In2GeHfO7 (space group Cm, No. 8) by r²SCAN (remark: doubtful) → directionally averaged hole effective mass (harmonic mean) 2.215 m_e
BaSrHf2O6 (space group P4/mmm) by PET-OMAD-S (machine-learned potential) → V/N 14 A^3/atom